DFT results

The reaction Si-CH3 + H2S → Si-SH + CH4 of one molecule with one Si-CH3 bond in amorphous SiCN:H with a hydrogen content of 39 at.% (simulation cell Si36N22C28H54) (post-reaction structure, single representative site, starting from Si-C length 1.86 Å, attacked Si coordination 2 N + 2 C, leaving C coordination 3 H + 1 Si, angles at C of 110, 111 and 112 deg to the bond) was studied in r²SCAN+rVV10 (remark: the glass is a bond-switching model), where its distance between the attacked Si and the S of the molecule equals 2.14 angstrom.